compound, space group, system, method, remark, result, measured
Cd4Zn2S3Te3, Cm, +0.5% biaxial strain in the (001) plane, GW (G0W0 from r2SCAN), -, computed band gap 1.16 eV, -
CaYZn2Ga2, P-3m1, -, SevenNet-l3i5 (machine-learned potential), -, mean atomic volume 21.3 Å^3/atom, -
AuS2Cl, C2221, -, rev-vdW-DF2, -, softest optical mode frequency at q = 0 (negative if unstable) 45.12 cm^-1, -
cubic MnNiSn, F-43m, -, PBEsol, -, ΔHf -0.06 eV/atom, -
orthorhombic Pt2CuZn, Cmmm, -, PBEsol, -, ΔHf -0.36 eV/atom, -
HfSe3, P21/m, -3% biaxial strain in the (001) plane, rev-vdW-DF2, -, reflectance at 589 nm 34.93 %; n at 589 nm 2.613; extinction coefficient at 589 nm 1.735; n at 193 nm 1.781; extinction coefficient at 193 nm 2.198, -
orthorhombic RuPt4NiGe4, Amm2, -, HSE12s, -, computed band gap 0.00 eV, -
tetragonal Sr3Sc2O5Te, P4/mmm, -, r²SCAN, -, ΔHf -3.25 eV/atom, -
BaWO4, Cmcm, -, HSE06, doubtful: it includes the strain energy of another functional's geometry, relative energy E_rel (reference: I41/a structure) 121.2 meV atom⁻¹, -
ferroelectric lithium tantalate, -, under uniaxial strain of +2% in the [1-100] direction, HSE06+BSE, -, binding energy Eb of the lowest-energy direct exciton 0.517 eV; refractive index at λ = 589 nm from the Bethe–Salpeter equation 2.293, unstrained LiTaO3 (R3c): refractive index 2.18
triclinic PdInF6, P-1, "ε = +2.4% along [100], all other strain components zero", PBEsol, "doubtful: the average over energy may be far from the value at the Fermi level itself, and can even change the other way", "near-Fermi-level density of states (DOS, window half-width ≈ 0.2 eV) 0.559 states/eV per atom", -
cubic SmIr3B, Pm-3m, -, mBEEF, -, reflectance at 589 nm 48.67 %; n at 589 nm 3.928; extinction coefficient at 589 nm 2.515; n at 193 nm 1.762; extinction coefficient at 193 nm 2.434, -